[vdW-DF3-opt2] ZrS5 (space group Cmcm, No. 63): ΔHf = -0.76 eV atom⁻¹
[r2SCAN] Sr2YIrO6 (space group P21/c): absorption length at 30.4 nm (TDDFT) = 13.7 nm, absorption length at 58.4 nm (TDDFT) = 10.9 nm, TD-DFT reflectivity R at λ = 30.4 nm = 2.7 %, TD-DFT reflectivity R at λ = 58.4 nm = 4.2 %